Computed values

Q: What does r²SCAN give for ZrCoSn (Pnma)?
A: The quadrupole coupling size (Co) is 27.0 MHz, the highest NQR line (Co) is 5.46 MHz, the field gradient Vzz (Sn) is 11.2 ×10²¹ V/m² and the field gradient's asymmetry (Sn) is 0.46.

Q: What does r²SCAN+U+rVV10 give for KCaMoCl₆ (P3̄1c, trigonal)?
A: The mean electron effective mass is 20.00 m_e.

Q: What does r²SCAN give for Co₂ZnC (R3m, rhombohedral)?
A: The absorption of a small sphere in water (400 to 700 nm) is 15 μm²/μm³ and the absorption of a small sphere in water (700 to 1350 nm) is 5.2 μm²/μm³.

Task: estimate the r²SCAN result for K2Pt(CN)6 (P-31m).
Answer: electron mass (in the ab plane) 17 m_e and electron mass (along c) 5.2 m_e

Q: What does r²SCAN give for GaAl2B28 (P1)?
A: The shear modulus is 169 GPa, the Young's modulus is 389 GPa, the Poisson ratio is 0.15, the density is 2.90 g/cm³, the hydrostatic bulk modulus is 182 GPa and the universal anisotropy index is 0.48.

In the lab, Ba(IO3)2 (C2/c) shows a formation enthalpy of -997.5 kJ/mol (298 K).
Q: What does r²SCAN give for barium iodate (C2/c, monoclinic)?
A: The formation energy is -1.14 eV/atom.

Q: What does r²SCAN give for Mo2CoPt (Pmm2)?
A: The electrons per atom (filled shells, Mo 4d) is 5.3, the band centre from the Fermi level (filled shells, Mo 4d) is -2.72 eV, the electrons per atom (filled shells, Co 3d) is 7.7, the band centre from the Fermi level (filled shells, Co 3d) is -2.32 eV, the electrons per atom (filled shells, Pt 5d) is 8.7 and the band centre from the Fermi level (filled shells, Pt 5d) is -4.65 eV.

Task: estimate the r²SCAN result for Ca8PtZn2 (C2/m).
Answer: mean Bader basin volume (Ca) 19.5 Å³, mean Bader basin volume (Pt) 63.6 Å³ and mean Bader basin volume (Zn) 58.9 Å³

Q: What does r²SCAN give for V₆W₅Al (Immm, orthorhombic)?
A: The volume is 14.4 Å³/atom.

Task: estimate the r²SCAN result for Ti₂MnSi₂ (P4/mbm, tetragonal).
Answer: magnetisation 0.34 T and spin polarisation at Fermi level 13 %

Task: estimate the r²SCAN+rVV10 result for C₁₅H₁₅NO (P2₁, monoclinic).
Answer: volume 9.1 Å³/atom

Q: What does r²SCAN give for Sr₂RhPd₃Sb₄ (P4̄m2, tetragonal)?
A: The resistivity times mean free path along worst axis is 99.0 ×10⁻¹⁶ Ω m².

Q: What does r²SCAN give for Mg₂IrH₇ (R3̄m, rhombohedral)?
A: The cohesive energy with spin-orbit coupling is 2.99 eV/atom.

Q: What does r²SCAN+U give for Rb₂KMn₂F₇ (I4/mmm, tetragonal)?
A: The formation energy is -3.02 eV/atom.

Task: estimate the r²SCAN result for Ba₃CaTiWO₉ (P6₃mc, hexagonal).
Answer: distance to the next valence band 0.00 eV

Task: estimate the r²SCAN+rVV10 result for P₂N₇H₁₂Cl (P1̄, triclinic).
Answer: field gradient Vzz (Cl) -1.23 ×10²¹ V/m², field gradient's asymmetry (Cl) 0.59, quadrupole coupling size (Cl) 2.43 MHz and highest NQR line (Cl) 1.28 MHz